Computed values

DFT (r2SCAN) gives LaIn2BiSe4 [P2/m] (+2.4% biaxial strain in the (010) plane, other dimensions held) a mean nearest-neighbour distance of 3.095 angstrom, a shortest In–neighbor distance in the first coordination shell of 3.332 angstrom and a longest In–X distance (X = first-shell neighbor) of 3.413 angstrom.
DFT (r2SCAN) gives VZr₂Hf₃N₆ [P3m1] (+2% biaxial strain parallel to (0001), zero out-of-plane strain) a mean nearest-neighbour distance of 2.264 angstrom, a shortest Hf–neighbor distance in the first coordination shell of 2.272 angstrom and a longest Hf–X distance (X = first-shell neighbor) of 2.288 angstrom.